DFT results

| Compound | Symmetry | Theory | Result |
|---|---|---|---|
| dicesium tetrabromocuprate | Pnma, No. 62 | r2SCAN+U+rVV10 | cesium 5p occupation number per atom 6.0; centre of gravity of the occupied Cs 5p states with respect to the top of the valence band -6.80 eV; copper 3d occupation number per atom 9.4; centre of gravity of the occupied Cu 3d states with respect to the top of the valence band -3.36 eV; bromine 4p occupation number per atom 5.6; centre of gravity of the occupied Br 4p states with respect to the top of the valence band -1.33 eV |
| Fe3GaGe2 | P6/mmm | r²SCAN | iron 3d occupation number per atom 6.8; normalized first moment of the occupied Fe 3d projected density of states about EF -2.73 eV; gallium 4s occupation number per atom 1.4; normalized first moment of the occupied Ga 4s projected density of states about EF -6.67 eV; gallium 4p occupation number per atom 2.1; normalized first moment of the occupied Ga 4p projected density of states about EF -3.30 eV |
| Ta₂NiIr | I4/mmm, No. 139 | r²SCAN | tantalum 5d occupation number per atom 4.0; normalized first moment of the occupied Ta 5d projected density of states about EF -2.83 eV; nickel 3d occupation number per atom 8.8; normalized first moment of the occupied Ni 3d projected density of states about EF -2.22 eV; iridium 5d occupation number per atom 7.9; normalized first moment of the occupied Ir 5d projected density of states about EF -3.74 eV |
| ZrV₂Ru₅B₂ | P4/mbm, No. 127 | r²SCAN | zirconium 4d occupation number per atom 3.1; normalized first moment of the occupied Zr 4d projected density of states about EF -2.87 eV; vanadium 3d occupation number per atom 3.7; normalized first moment of the occupied V 3d projected density of states about EF -1.81 eV; ruthenium 4d occupation number per atom 7.3; normalized first moment of the occupied Ru 4d projected density of states about EF -2.88 eV |
| Mg₃In₁₃ | Amm2, No. 38 | r²SCAN | indium 5s occupation number per atom 1.3; normalized first moment of the occupied In 5s projected density of states about EF -4.72 eV; indium 5p occupation number per atom 2.0; normalized first moment of the occupied In 5p projected density of states about EF -3.47 eV |
| SrBi₃CuS₆ | Pmc2₁, No. 26 | r²SCAN | bismuth 6s occupation number per atom 1.9; centre of gravity of the occupied Bi 6s states with respect to the top of the valence band -10.73 eV; bismuth 6p occupation number per atom 2.2; copper 3d occupation number per atom 9.8; centre of gravity of the occupied Cu 3d states with respect to the top of the valence band -1.52 eV; sulfur 3p occupation number per atom 4.8 |
| KEuP₄O₁₂ | P2₁, No. 4 | r²SCAN | phosphorus 3p occupation number per atom 1.1; centre of gravity of the occupied P 3p states with respect to the top of the valence band -5.70 eV; oxygen 2p occupation number per atom 5.0; centre of gravity of the occupied O 2p states with respect to the top of the valence band -2.86 eV |
| La₁₁Mg₉Ni₄ | Cmmm, No. 65 | r²SCAN | lanthanum 5d occupation number per atom 2.7; normalized first moment of the occupied La 5d projected density of states about EF -1.40 eV; lanthanum 4f occupation number per atom 0.1; normalized first moment of the occupied La 4f projected density of states about EF -1.05 eV; nickel 3d occupation number per atom 8.9; normalized first moment of the occupied Ni 3d projected density of states about EF -1.78 eV |
| La₅GaBi₂ | Pbam, No. 55 | r2SCAN+rVV10 | gallium 4p occupation number per atom 2.2; normalized first moment of the occupied Ga 4p projected density of states about EF -1.09 eV; bismuth 6s occupation number per atom 1.6; normalized first moment of the occupied Bi 6s projected density of states about EF -10.94 eV; bismuth 6p occupation number per atom 3.6; normalized first moment of the occupied Bi 6p projected density of states about EF -2.55 eV |
| YScMgCo | P4mm | r²SCAN | yttrium 4d occupation number per atom 2.4; normalized first moment of the occupied Y 4d projected density of states about EF -1.63 eV; scandium 3d occupation number per atom 2.0; normalized first moment of the occupied Sc 3d projected density of states about EF -1.50 eV; cobalt 3d occupation number per atom 7.8; normalized first moment of the occupied Co 3d projected density of states about EF -2.10 eV |
| NaLa(SeO3)2 | P21/c | r²SCAN | oxygen 2p occupation number per atom 4.8; centre of gravity of the occupied O 2p states with respect to the top of the valence band -2.46 eV |
| KSrIrH6 | F-43m | r²SCAN | potassium 3p occupation number per atom 6.0; centre of gravity of the occupied K 3p states with respect to the top of the valence band -11.73 eV; iridium 5d occupation number per atom 8.2; centre of gravity of the occupied Ir 5d states with respect to the top of the valence band -0.96 eV; hydrogen 1s occupation number per atom 1.3; centre of gravity of the occupied H 1s states with respect to the top of the valence band -2.08 eV |
| Mg₃Ga₄Al | Pmma, No. 51 | r²SCAN | gallium 4s occupation number per atom 1.4; normalized first moment of the occupied Ga 4s projected density of states about EF -5.88 eV; gallium 4p occupation number per atom 2.5; normalized first moment of the occupied Ga 4p projected density of states about EF -3.45 eV; aluminum 3p occupation number per atom 2.1; normalized first moment of the occupied Al 3p projected density of states about EF -4.67 eV |
| C₁₅H₁₁Cl₂NOS | P1̄, No. 2 | r2SCAN+rVV10 | nitrogen 2p occupation number per atom 3.3; centre of gravity of the occupied N 2p states with respect to the top of the valence band -5.71 eV; sulfur 3p occupation number per atom 4.0; centre of gravity of the occupied S 3p states with respect to the top of the valence band -2.22 eV; chlorine 3p occupation number per atom 5.1; centre of gravity of the occupied Cl 3p states with respect to the top of the valence band -3.30 eV |
| BaPb₂IF₅ | P4/nmm, No. 129 | r²SCAN | iodine 5p occupation number per atom 5.4; centre of gravity of the occupied I 5p states with respect to the top of the valence band -0.78 eV; fluorine 2p occupation number per atom 5.7; centre of gravity of the occupied F 2p states with respect to the top of the valence band -3.56 eV |
| Na₃Sr₂UO₆ | C2/m, No. 12 | r2SCAN+U | uranium 6d occupation number per atom 1.7; centre of gravity of the occupied U 6d states with respect to the top of the valence band -3.68 eV; uranium 5f occupation number per atom 2.6; centre of gravity of the occupied U 5f states with respect to the top of the valence band -1.50 eV; oxygen 2p occupation number per atom 5.0; centre of gravity of the occupied O 2p states with respect to the top of the valence band -2.65 eV |
| BaCdScF₇ | Cmcm, No. 63 | r²SCAN | fluorine 2p occupation number per atom 5.7; centre of gravity of the occupied F 2p states with respect to the top of the valence band -1.66 eV |
| HfVCu₂Ge₄ | P4mm, No. 99 | r²SCAN | germanium 4s occupation number per atom 1.4; normalized first moment of the occupied Ge 4s projected density of states about EF -9.15 eV; germanium 4p occupation number per atom 2.9; normalized first moment of the occupied Ge 4p projected density of states about EF -3.86 eV |
| YAuSe2 | Ama2 | r²SCAN | yttrium 4d occupation number per atom 1.8; gold 5d occupation number per atom 9.5; centre of gravity of the occupied Au 5d states with respect to the top of the valence band -3.62 eV; selenium 4p occupation number per atom 4.7; centre of gravity of the occupied Se 4p states with respect to the top of the valence band -2.61 eV |
| Ba₂Ni₄InSn | P3̄m1, No. 164 | r²SCAN | barium 5p occupation number per atom 6.0; normalized first moment of the occupied Ba 5p projected density of states about EF -13.95 eV; nickel 3d occupation number per atom 9.0; normalized first moment of the occupied Ni 3d projected density of states about EF -1.56 eV; indium 5s occupation number per atom 1.4; normalized first moment of the occupied In 5s projected density of states about EF -6.17 eV |
| Pd₁₂Pt₃In | P4/mmm, No. 123 | r²SCAN | palladium 4d occupation number per atom 9.3; normalized first moment of the occupied Pd 4d projected density of states about EF -2.62 eV; platinum 5d occupation number per atom 9.0; normalized first moment of the occupied Pt 5d projected density of states about EF -2.92 eV; indium 5s occupation number per atom 1.1; normalized first moment of the occupied In 5s projected density of states about EF -6.34 eV |
| La3Mo2O10 | P1 | r2SCAN+U | oxygen 2p occupation number per atom 4.8; centre of gravity of the occupied O 2p states with respect to the top of the valence band -3.96 eV |
| Pd₁₄CuTe | Amm2, No. 38 | r²SCAN | tellurium 5p occupation number per atom 3.7; normalized first moment of the occupied Te 5p projected density of states about EF -5.78 eV |
| Bi₂Cu₂O₂TeS | P4mm, No. 99 | r²SCAN | bismuth 6s occupation number per atom 1.8; centre of gravity of the occupied Bi 6s states with respect to the top of the valence band -10.62 eV; bismuth 6p occupation number per atom 1.6; centre of gravity of the occupied Bi 6p states with respect to the top of the valence band -5.31 eV; copper 3d occupation number per atom 9.8; centre of gravity of the occupied Cu 3d states with respect to the top of the valence band -2.38 eV |